DFT results

layered hexagonal Al0.67Sc0.33N alloyed with Y (16.7% of the cation sublattice), flat layers imposed, Al24Sc16Y8N48 SQS supercell, one configuration, coherent with wurtzite (0001) at +3% biaxial strain
functional: DFT-LDA
remark: not checked against measurements
lattice parameter a: 3.494 Å
c-axis lattice constant: 4.435 Å

ZB ZnS containing 4.17% cadmium (cation basis), fully relaxed, single Zn46Cd2S48 SQS
functional: DFT (PBEsol)
remark: not checked against measurements
lattice parameter a: 5.375 Å

rock-salt AlN co-doped with 8.33 at.% Li and 8.33 at.% P (cation basis), fully relaxed, single Al40Li4P4N48 SQS
functional: DFT-LDA
remark: not checked against measurements
lattice parameter a: 3.998 Å

CaTiO3 perovskite with 2 Nd on Ca sites and 1 calcium vacancy per 8 f.u., energetically lowest arrangement found, zero-stress geometry, Pmm2, pseudocubic a ≤ b ≤ c (a shortest, c longest)
functional: DFT-LDA
remark: not checked against measurements
lattice parameter a: 3.768 Å
lattice parameter b: 3.780 Å
c lattice parameter: 3.818 Å
V/Z: 54.37 Å^3